## K2PdF5 (P4/mmm)
HSE06 hybrid DFT results
calculated smallest valence-to-conduction band separation at the same k-point: 2.88 eV

## BaSrAuN (Cmcm)
HSE06 hybrid DFT results
calculated smallest valence-to-conduction band separation at the same k-point: 0.13 eV
calculated fundamental gap including spin–orbit effects: 0.18 eV

## Rb2HgSnTe4 (I-42m)
HSE06 hybrid DFT results
calculated smallest valence-to-conduction band separation at the same k-point: 1.68 eV
calculated fundamental gap including spin–orbit effects: 1.08 eV

## Ag2HgSnTeSe3 (Cm)
HSE06 hybrid DFT results
calculated smallest valence-to-conduction band separation at the same k-point: 0.19 eV
calculated fundamental gap including spin–orbit effects: 0.13 eV